formula, symmetry, system, theory, remark, result
interstitial H in amorphous In-Al-Zn oxide (In:Al:Zn = 3:1:2), -, -, HSE, "a learned potential made the glass; the activation energy is too high, to judge by measurements on In-Ga-Zn oxides", "standard deviation over samples of the barrier to long-range migration out of the deepest site, charge state +1 0.16 eV"
amorphous indium gallium zinc oxide with an atomic ratio of In:Ga:Zn = 1:3:6, -, "O atom (bonded to 1 Ga and 3 Zn; 3.94 Å from the defect) at interstitial H (charge -1; as H on metal; nearest metals Zn at 1.6 Å, Zn at 1.8 Å, Ga at 2.5 Å, Zn at 3.1 Å and Zn at 3.3 Å)", LAK on r2SCAN geometries, such values missed their lab check; a learned potential made the glass; usually not the lowest form at this charge, C_Q(¹⁷O) 2.57 MHz
"(100) face of silicon, 2×1 reconstructed and covered with one hydrogen per dimer atom, after 6.8 hydrogen atoms per square nanometer are swapped for iodine", -, "recoil ejection of SiI from the surface, COM kick to SiI along the outward normal, 3 Si-Si bonds to slab, group's Si at depth 2.45 Å from topmost atom, A_cell = 1.18 nm², T = 0 K", r²SCAN, this method missed its lab check on differences between elements' cohesive energies, unrelaxed removal energy of neutral SiI (all atoms fixed) 5.94 eV
surface-bound Ni(CH2CHCH) on aluminum-terminated NiAl(100), -, -, RPBE//rev-vdW-DF2, the same calculation in rev-vdW-DF2 missed its lab check, formation energy E_f with respect to solid nickel and gaseous CH4 and H2 2.43 eV
otherwise clean GaP(110) surface, -, "reaction H2(g) + Cl* → H* + HCl(g) (exchange with a surface group; the molecule's H atom bonds to the surface group's Cl atom, and the rest of the molecule stays on the surface) at a surface Ga atom, with H bonded to a neighboring P, cell area 1.25 nm²", r2SCAN+rVV10, the saddle covers only part of the step, change in the slab's outward dipole per supercell on going from the initial surface to the saddle point 0.10 e Å
clean alpha-Al2O3 (1-102), -, "etch step *AlF2 + HF(g) → *AlF2-F + H (on 1 O), where F is shared with Al (HF splitting its H-F bond; once the site has reacted with 2 HF), supercell cross-section 1.22 nm²", r2SCAN+rVV10, -, vibrational zero-point correction to ΔE_ads of the unreacted molecule 0.07 eV; ΔZPE_rxn (separated reactants → product) 0.14 eV
grain boundary diffusion of Ru along the Σ5 (210)[001] symmetric tilt grain boundary in fcc Rh, -, -, RPBE, the same calculation in r2SCAN missed its lab check; not relaxed in its magnetic state, "activation energy difference relative to bulk diffusion, along the easiest direction -1.79 eV; Ea,gb(min) − Ea,bulk + ΔE_seg -1.84 eV"
monoclinic gallia, -, "magnesium at the gallium position neighboring nitrogen at the oxygen position (Mg_Ga–N_O), charge +3, spin 1/2, on the O site with 3 Ga at a mean 1.91 Å and the Ga site with 6 O at a mean 2.00 Å, about C1 symmetry, nucleus: Mg with 5 O at 1.93 to 2.17 Å, part of the defect, 2.62 Å from the atom with the most spin", HSE, -, N↑ − N↓ in the atom's Voronoi cell 0.005 electrons; Nd↑ − Nd↓ in the atom's PAW sphere 0.001 electrons
platinum interstitial in amorphous Ni50Ta50, -, "seeded in the largest open-volume sites and relaxed, site-averaged", PBEsol on r2SCAN geometries, the same calculation in r2SCAN missed its lab check; a learned potential made the glass; single hops understate the barrier to diffusion, lowest single-hop migration barrier 1.76 eV
"(V_O + H) complex near the SiO2/Si0.5Ge0.5(001) interface, Si0.5Ge0.5 relaxed", -, "0.0 Å deep in a-SiO2, measured from interface 1", HSE, one site in one model; shallow levels aren't counted, "preferred charge state in the p-type limit (Fermi level at the Si0.5Ge0.5 VBM) 1 e; q(EF = E_CBM), Si0.5Ge0.5 -1 e"
hexagonal lanthanum(III) oxide, P-3m1, "germanium at the lanthanum position neighboring nitrogen at the oxygen position (Ge_La–N_O), charge +3, spin 1/2, on the O site with 4 La at a mean 2.39 Å, about C1 symmetry, nucleus: La with 6 O at 2.29 to 2.76 Å and 1 N at 2.71 Å, 2.71 Å from the atom with the most spin", HSE, the isotropic part lacks core polarization, ¹³⁹La isotropic hyperfine coupling constant -5.56 MHz; b(¹³⁹La) (A∥ = a_iso + 2b) 4.02 MHz
Ti(N(CH3)2)2Cl2 adsorbed on Al-terminated γ-TiAl(110) precovered with 5.8 C2H5 per nm², -, cell cross-section 1.37 nm^2, rev-vdW-DF2, this method missed its lab check on clean surfaces; the surface itself rearranges; may include a further rebuilding of the surface, E_ads (negative if bound) -0.57 eV
a-Al2O3/(-201) β-Ga2O3 heterostructure, -, O atom (bonded to 3 Al at 1.76 to 2.08 Å; 4.8 Å from the defect's centre; 3.5 Å into the amorphous Al2O3 from the other interface) at an O vacancy (charge 0; 5.4 Å into the amorphous Al2O3 from the interface) in a stack, PBEsol ΔSCF on HSE06 geometries, atoms' shifts narrowly missed their lab check; one small model of the interface; the glass has partly ordered; includes this model's interface dipole, total O 1s core-level shift referenced to the mean line of defect-free β-Ga2O3 -0.17 eV; initial-state part of the O 1s shift (relative to the mean line inside the β-Ga2O3 without the defect) -1.03 eV; final-state (screening) part of the O 1s shift (relative to the mean line inside the β-Ga2O3 without the defect) 0.86 eV
heavily doped GaP (F-43m) with 3.12% substitution of Ga by In ([In] = 7.7×10²⁰ cm⁻³), -, "periodic charge-neutral doping, pristine r2SCAN lattice constants, SOC not included", r²SCAN, the same calculation in HSE06 missed its lab check, "calculated bandgap shift upon doping, measured between the host-like band edges 0.006 eV"
amorphous In-Zn oxide (In:Zn = 2:1), -, "O vacancy holding one H (charge 0; as H on metal; the missing O was bonded to 3 In; nearest metals In at 1.8 Å, In at 2.3 Å, In at 2.3 Å, Zn at 3.1 Å and In at 3.5 Å)", LAK on r2SCAN geometries, not checked against measurements; a learned potential made the glass; it may ionize in a larger cell; this form is never the stable one in HSE06, "overall ESR hyperfine broadening from In, Ga and H nuclei (standard deviation σ) 259.1 mT; standard deviation of the full EPR spectrum due to In, Ga and H hyperfine splittings excluding the largest-contributing nucleus 87.8 mT; normalized participation ratio of the spin density (~170-atom cell) 0.063"
single Ru adatom on Ru(10-15) with O preadsorbed at 13.3 × 10¹⁴ atoms/cm², -, cell cross-section 1.35 nm^2, rev-vdW-DF2, "the layer rearranges into a higher form than its reference, and a lower one may exist; the search may have missed a lower arrangement of the layer", net adsorbate charge (Bader partitioning of the electron density) 0.88 e; Δφ on adsorption -0.22 eV; top harmonic vibrational frequency of the adsorbed species 338 cm^-1